| Crystal | Space group | Case | Functional | Remark | Result |
|---|---|---|---|---|---|
| hcp Al | P63/mmc | -1.6% uniaxial strain along [0001] | GW (G0W0@PBEsol) | - | mean Fermi velocity 14.71 10⁵ m/s |
| CaIr2Zr | P4/mmm | -4.5% biaxial strain parallel to (001), zero out-of-plane strain | SOGGA | doubtful | mean Fermi velocity 7.301 10⁵ m/s |
| GaInSb2 | Pmm2 | - | DFT-LDA | doubtful | mean Fermi velocity 10.32 10⁵ m/s |
| GaGeSi2 | Cm | - | rMS-RPBEl | doubtful | mean Fermi velocity 8.801 10⁵ m/s |
| In3Sn | I4/mmm | - | GGA-PBEsol | - | mean Fermi velocity 12.13 10⁵ m/s; elastic constant C11 37.60 GPa; elastic constant C12 53.74 GPa; elastic constant C13 50.78 GPa; elastic constant C33 44.33 GPa; elastic constant C44 11.79 GPa |
| CdZn3 | R-3m | lattice parameters set to Zn3In values | GGA-PBEsol | doubtful | mean Fermi velocity 11.23 10⁵ m/s |
| AuLa2 | P-3m1 | lattice parameters set to La2Ir values | r2SCAN meta-GGA | doubtful | mean Fermi velocity 2.304 10⁵ m/s; Drude plasma energy (in the basal plane) 3.409 eV; resistivity times mean free path, ρλ (mean over directions) 14.65 10⁻¹⁶ Ω m² |
| B2 MnPd | Pm-3m | +2% biaxial strain in the (110) plane, other dimensions held | r2SCAN+rVV10 | not the ground state; doubtful | mean Fermi velocity 5.395 10⁵ m/s |
| BaIrTe | P-6m2 | - | LDA (VWN) | doubtful | mean Fermi velocity 3.515 10⁵ m/s |
| HfSi | P63/mmc | - | GGA-PBEsol | doubtful | mean Fermi velocity 5.101 10⁵ m/s |
| AlNiRuTa | F-43m | - | GGA-PBEsol | - | mean Fermi velocity 3.208 10⁵ m/s; shear modulus (Hill average) 45.12 GPa; Young's modulus (Hill average) 127.0 GPa; elastic constant C11 241.5 GPa; elastic constant C12 220.1 GPa; elastic constant C44 104.6 GPa |
| Au2BaCa | P4/mmm | - | HSE12s+SOC | doubtful | mean Fermi velocity 5.474 10⁵ m/s |
| B19 PtV | - | - | TM | - | mean Fermi velocity 3.255 10⁵ m/s |
| CuInTiZr | P4mm | - | HSE06 hybrid DFT | doubtful | mean Fermi velocity 2.965 10⁵ m/s |
| AgCu2Pd | P4/mmm | - | MS2 | doubtful | mean Fermi velocity 7.700 10⁵ m/s |
| IrNi3 | Pm-3m | - | r2SCAN meta-GGA | doubtful | mean Fermi velocity 2.574 10⁵ m/s |
| NbPd2Ta | P4/mmm | - | MS0 | doubtful | mean Fermi velocity 4.911 10⁵ m/s |
| CGe2Sn | P-4m2 | - | r2SCAN meta-GGA | - | mean Fermi velocity 6.229 10⁵ m/s |
| AuHfInZn | F-43m | - | GGA-PBEsol | doubtful | mean Fermi velocity 4.608 10⁵ m/s |
| Sr2NiCu | R3m | - | rSCAN | doubtful | mean Fermi velocity 4.053 10⁵ m/s |
| ZrS | P4/nmm | +2% biaxial strain in the (001) plane | GGA-PBEsol | doubtful | mean Fermi velocity 5.633 10⁵ m/s; energy relative to the unstrained cell 12.89 meV/atom |
| Pt2MgGa | P4/mmm | - | AM05 | doubtful | mean Fermi velocity 7.411 10⁵ m/s |
| SiZn | P21/m | - | HSE06 hybrid DFT | doubtful | mean Fermi velocity 8.056 10⁵ m/s |
| Au3Ba | R-3m | - | HSE06 hybrid DFT | doubtful | mean Fermi velocity 8.490 10⁵ m/s |